Sb substituting for Si at the Σ5 (310)[001] symmetric tilt grain boundary in fluorite NiSi2, one solute atom per 0.92 nm²
functional: r2SCAN
remark: not checked against measurements
E_seg at the most stable segregation site, relative to a substitutional site in bulk NiSi2 (negative if bound): -1.26 eV